| Formula | Space group | Case | Method | Result |
|---|---|---|---|---|
| Pt3SeS3Te2 | P3m1 | neutral S interstitial, 36-atom cell, from the pure elements | r²SCAN+D3(BJ) | formation energy 1.3 eV |
| Np2Pt2In | P4/mbm, no. 127 | (1 0 0) face, 11.4 Å slab | r²SCAN+SOC | net magnetic moment μ 1.5 μ_B/atom |